[r2SCAN+rVV10] BaTiO3 in the perovskite structure with 2 La and 2 Ga substituting for Ba and Ti, respectively, per 8 f.u., Cm (No. 8), single SQS cell at zero stress, a ≤ b ≤ c in the pseudocubic setting (remark: not checked against measurements; the cell is polar, so this may be a frozen ferroelectric's response; includes local shifts around the defects): ionic polarization calculated from formal charges = 12.1 μC/cm2
[DFT (LDA)] perovskite phase of PbTiO3, (110) film, +2% epitaxial strain, P1 structure, pseudocubic cell with a ≤ b (remark: not checked against measurements; the cell is polar, so this may be a frozen ferroelectric's response; one mode may be slightly unstable): ionic polarization calculated from formal charges = 49.6 μC/cm2
[r2SCAN+rVV10] SrTiO3 in the perovskite structure with 6 Ca and 6 Zr substituting for Sr and Ti, respectively, per 8 f.u., SQS, no configurational averaging, zero stress, space group: P1, pseudocubic axes: a ≤ b ≤ c (remark: not checked against measurements; the perovskite cell's tilts and polarity may come from its cation order; the cell is polar, so this may be a frozen ferroelectric's response; omits the quantum motion that keeps real SrTiO3 non-polar; includes local shifts around the defects): ionic polarization calculated from formal charges = 8.5 μC/cm2
[DFT (LDA)] anatase TiO2 with 1 Pb for Ti and 2 Ta for Ti in 16 formula units, lowest arrangement found, stress-free, space group P1, the ideal anatase cell's axes a ≤ b (remark: not checked against measurements; the cell is polar, so this may be a frozen ferroelectric's response; includes local shifts around the defects): ionic polarization calculated from formal charges = 3.5 μC/cm2
[DFT (LDA)] perovskite BaTiO3 with 4 Sr for Ba and 4 Zr for Ti in 8 formula units, one quasi-random cell, stress-free, space group P1, pseudocubic axes a ≤ b ≤ c (remark: not checked against measurements; the cell is polar, so this may be a frozen ferroelectric's response; includes local shifts around the defects): ionic polarization calculated from formal charges = 12.4 μC/cm2
[r2SCAN+rVV10] anatase-phase TiO2 with 2 Y substituted for Ti and 1 O atom removed in a cell of 24 formula units, zero-stress geometry in Pm, lowest-energy atomic arrangement found, directions of the perfect anatase cell, taking a ≤ b (remark: not checked against measurements; the cell is polar, so this may be a frozen ferroelectric's response; includes local shifts around the defects): ionic polarization calculated from formal charges = 1.8 μC/cm2